With DFT (LDA), we obtain for a monoclinic V3Co7(100) slab [C2/m, no. 12] (12.4 Å film) (remark: doubtful) a magnetic moment of 0.2 μ_B/atom.
With DFT (r2SCAN), we obtain for trigonal Mn2Ga2Ge [P-3m1, no. 164] a magnetic moment of 1.0 μ_B/atom.
Calculations on orthorhombic Re3Fe3Ga2 [Pmmm, no. 47] with optPBE-vdW yield a magnetic moment of 0.8 μ_B/atom.
With rev-vdW-DF2+U, we obtain for a sheet of UO2Br [Cmcm] (1 layer) a magnetic moment of 0.2 μ_B/atom.
Calculations on tetragonal ErV2Ga4 [I4/mmm, no. 139] with HISS yield a magnetic moment of 0.7 μ_B/atom.
Calculations on tetragonal GdCuGa3 [I4mm, no. 107] with DFT-PBEsol yield a magnetic moment of 1.4 μ_B/atom.
With DFT (r2SCAN), we obtain for a sheet of MnAsS4 [C2/m] (2 layers) a magnetic moment of 0.4 μ_B/atom.
With rVV10, we obtain for an ultrathin sheet of monoclinic MnCoNiSe3 [P2_1/m, no. 11] (2 layers) (remark: doubtful) a magnetic moment of 0.1 μ_B/atom.
Calculations on a tetragonal RhCo2Ni2Al5(110) slab [P4/mmm, no. 123] (8.1 Å film) with DFT (r2SCAN) yield a magnetic moment of 0.1 μ_B/atom.
Calculations on a triclinic iron tetranitride(110) slab [P-1, no. 2] (3.6 Å film) with hybrid DFT (HSE06) yield a magnetic moment of 0.4 μ_B/atom.
With DFT-PBEsol, we obtain for a tetragonal Sc5IrIn4(110) slab [P4/mmm, no. 123] (4.5 Å film) a magnetic moment of 0.0 μ_B/atom.
With vdW-DF-C09, we obtain for a triclinic ZnVO3(001) slab [P-1, no. 2] (19.9 Å film) a magnetic moment of 0.2 μ_B/atom.
Calculations on orthorhombic Ca2MgCoS4 [Pmm2, no. 25] with GAM yield a magnetic moment of 0.3 μ_B/atom.
With r²SCAN+D3(BJ), we obtain for an ultrathin sheet of rhombohedral Nb3VTe8 [R-3m, no. 166] (1 layer) (remark: not the ground state) a magnetic moment of 0.2 μ_B/atom.
With hybrid DFT (HSE06), we obtain for tetragonal Mn2Pd3 [I4/mmm, no. 139] (remark: not the ground state) a magnetic moment of 1.9 μ_B/atom.
Calculations on orthorhombic RbUAuSe3 [Cmcm, no. 63] with r²SCAN+SOC yield a magnetic moment of 0.3 μ_B/atom.
Calculations on a (110) slab of MnBiO4 (about 8 Å thick (on the ordered crystal's own axes), with Se for the outermost O) with hybrid DFT (HSE06) yield a magnetic moment of 0.6 μ_B/atom.
Calculations on an ultrathin sheet of monoclinic ZrVSnSe6 [Cm, no. 8] (1 layer) with DFT (LDA) yield a magnetic moment of 0.1 μ_B/atom.
Calculations on a monoclinic CaMnF6(010) slab [C2/m, no. 12] (14.3 Å film) with DFT-PBEsol yield a magnetic moment of 0.4 μ_B/atom.
With DFT (LDA), we obtain for a (110) film of MgCo3Al2 (about 8 Å thick) a magnetic moment of 0.2 μ_B/atom.
Calculations on a tetragonal Fe3Co2Ni3(110) slab [P4mm, no. 99] (5.2 Å film) with DFT (r2SCAN) yield a magnetic moment of 1.9 μ_B/atom.
Calculations on a hexagonal FeCoSi(10-10) slab [P-62m, no. 189] (10.1 Å film) with DFT (r2SCAN) yield a magnetic moment of 1.2 μ_B/atom.
Calculations on Rh8Co [I4/mmm] with r²SCAN+rVV10 (remark: not the ground state; doubtful) yield a magnetic moment of 0.3 μ_B/atom.
With PBEsol+SOC, we obtain for tetragonal FeCo5Ni2 [I4/mmm, no. 139] a magnetic moment of 1.5 μ_B/atom.